According to rev-vdW-DF2, the band of the antisymmetric deformation of CH3 bonded to O (4 modes per cell) at the reacting site after the step O-H* + Si(nPr)(OMe)3 → O-Si(nPr)(OMe)2* + MeOH on amorphous SiO2 surface with 4.1 OH groups per nm² (in-plane cell area of 1.5 nm²) (remark: not checked against measurements; one small patch, and a learned potential made the glass; the product may have lower forms) has an infrared intensity (per cell, field normal to the surface) of 4.5 km/mol. According to DFT-PBEsol, the band of the antisymmetric deformation of GeH3 bonded to Ge (2 modes per cell) at the reacting site after the step GeH4(g) + Cl* → GeH3* + HCl(g) (at a surface Ge atom next to Si) on chlorine-covered 2×1 silicon (001) surface (in-plane cell area of 2.4 nm²) (remark: not checked against measurements; the product may have lower forms) has an infrared intensity (per cell, field normal to the surface) of 0.3 km/mol.